Computed values

Dy$_4$Zr$_5$Ni$_2$As$_4$ (dysprosium zirconium nickel arsenide) in No. 127 by DFT (PBE) → cell volume per atom 20.8 Å³ per atom